{"compound": "KNaPtTe2", "space_group": "Cmc21", "system": "Br substituting for Te (7-fold site), 1 in 12", "method": "r2SCAN+D3(BJ)-ATM", "remark": "doubtful: it includes the strain energy of another functional's geometry", "energy of substitution [eV]": 0.09}
{"compound": "Sc4Sb3Se", "space_group": "Cmmm, orthorhombic", "system": "Nb at the Sb position (site 1 of 2), 1 out of 12", "method": "HSE06", "energy of substitution [eV]": 4.44}
{"compound": "Na3AuO2", "space_group": "P4_2/mnm, tetragonal", "system": "Cd at the Au position, 1 out of 8", "method": "PBEsol", "energy of substitution [eV]": 0.85}
{"compound": "Cs4RhO4", "space_group": "I4/m, tetragonal", "system": "F at the O position, 1 out of 16", "method": "r2SCAN+rVV10", "remark": "not the ground state", "energy of substitution [eV]": -2.05}
{"compound": "Ga2AlAs3", "space_group": "C2", "system": "Si substituting for As (site 2 of 3), 1 in 24", "method": "HSE06", "remark": "doubtful: it includes the strain energy of another functional's geometry", "energy of substitution [eV]": 2.15}
{"compound": "monoclinic H2CdO2", "system": "Ag at the Cd position, 1 out of 6", "method": "HSE06", "energy of substitution [eV]": 3.01}
{"compound": "K2As3", "space_group": "Fmmm, orthorhombic", "system": "Rb at the K position (8-fold site), 1 out of 12", "method": "PBEsol", "energy of substitution [eV]": 0.02}
{"compound": "BaSnO3", "space_group": "Imma", "system": "Rb substituting for Ba, 1 in 6", "method": "PET-OMat-S (machine-learned potential)", "remark": "doubtful", "energy of substitution [eV]": 4.41}
{"compound": "Sb2Se2Te", "space_group": "R-3m", "system": "P substituting for Se, 1 in 14", "method": "r2SCAN+D3(BJ)", "energy of substitution [eV]": 1.18}
{"compound": "Ti3Si5C8", "space_group": "Cm", "system": "P substituting for Si (site 5 of 5), 1 in 10", "method": "TPSS", "remark": "doubtful: it includes the strain energy of another functional's geometry", "energy of substitution [eV]": 1.00}
{"compound": "Z-phase NbCrN", "system": "Sn at the Cr position, 1 out of 8", "method": "PBEsol", "energy of substitution [eV]": 2.44}
{"compound": "L12 TaRh3", "system": "Mn at the Rh position, 1 out of 24", "method": "r2SCAN+rVV10", "energy of substitution [eV]": 0.46}
{"compound": "Mg2Zn3SSe4", "space_group": "R3m, rhombohedral", "system": "Bi at the Mg position (site 2 of 2), 1 out of 8", "method": "PBEsol", "energy of substitution [eV]": 3.70}
{"compound": "Zr3Fe2Si3", "space_group": "Cmcm, orthorhombic", "system": "Ge at the Si position (next to 2 Fe and 7 Zr), 1 out of 18", "method": "PBEsol", "energy of substitution [eV]": 0.19}
{"compound": "Mg2Cd2ZnS5", "space_group": "Cm, monoclinic", "system": "Ag at the Zn position, 1 out of 5", "method": "r2SCAN+D4", "remark": "doubtful: it includes the strain energy of another functional's geometry", "energy of substitution [eV]": 2.66}
{"compound": "Mg2ScPd", "space_group": "Cmcm", "system": "Ti substituting for Sc, 1 in 6", "method": "HSE06", "energy of substitution [eV]": 1.37}
{"compound": "CoGa2", "space_group": "P2_1/m, monoclinic", "system": "Al at the Ga position (11-fold site), 1 out of 24", "method": "optB88-vdW", "remark": "doubtful: it includes the strain energy of another functional's geometry", "energy of substitution [eV]": -0.45}
{"compound": "monoclinic silver carbonate", "system": "Ge at the C position, 1 out of 6", "method": "SCAN+rVV10", "remark": "doubtful: it includes the strain energy of another functional's geometry", "energy of substitution [eV]": 0.22}
{"compound": "LaGaAl", "space_group": "P6_3/mmc, hexagonal", "system": "Pb at the Ga position, 1 out of 8", "method": "r2SCAN+SOC", "energy of substitution [eV]": 0.29}
{"compound": "H2Cu3O2F4", "space_group": "P21/c", "system": "Cl substituting for O, 1 in 8", "method": "r2SCAN+rVV10", "remark": "not the ground state; doubtful: it includes the strain energy of another functional's geometry", "energy of substitution [eV]": 2.04}
{"compound": "Ti2Sn3SSe9", "space_group": "P1, triclinic", "system": "Br at the Se position (site 6 of 9), 1 out of 18", "method": "HSE06+D3(BJ)", "energy of substitution [eV]": -0.96}
{"compound": "Ta2RuSi2", "space_group": "C2/m, monoclinic", "system": "As at the Si position, 1 out of 12", "method": "PBEsol", "energy of substitution [eV]": 1.11}
{"compound": "phi-AgIn2", "space_group": "I4/mcm", "system": "Fe substituting for Ag, 1 in 8", "method": "r2SCAN", "energy of substitution [eV]": 0.86}
{"compound": "BeSe", "space_group": "P4/nmm", "system": "I substituting for Se, 1 in 16", "method": "r2SCAN-L", "remark": "doubtful: it includes the strain energy of another functional's geometry", "energy of substitution [eV]": 3.19}